## tetragonal Zn4PdPt3Ca2 (space group P-4m2), Au_{Zn} (site 2 of 3), site fraction 1/16
GGA-PBEsol results
substitution energy: 0.5 eV

## tetragonal AlCu2Ti3 (space group P4/mmm), Pt_{Cu}, site fraction 1/8
GGA-PBEsol results
substitution energy: -1.7 eV

## monoclinic PtSeTe (space group C2/m), vanadium replacing platinum (next to 6 Se), site fraction 1/12
r²SCAN+D3(BJ) results
substitution energy: -1.0 eV

## monoclinic Ni3TiSi8 (space group C2/m), Al_{Si} (site 2 of 4), site fraction 1/24
HSE results
substitution energy: -0.9 eV

## monoclinic Ni4Ti3Si4 (space group C2/m), Mn_{Ti} (6-fold site), site fraction 1/9
GGA-PBEsol results
substitution energy: 2.0 eV

## orthorhombic PdIrNb2Si2 (space group Pmc21), Ge_{Si} (site 1 of 2), site fraction 1/8
HSE results
substitution energy: 0.8 eV

## Pd3AuBi6Sb2 (space group R-3), Ag substituting for Au, 1 in 4
r²SCAN results
substitution energy: 0.6 eV

## hexagonal Cu3Pd2Ba (space group P6/mmm), Au_{Pd}, site fraction 1/12
GGA-PBEsol results
substitution energy: -0.1 eV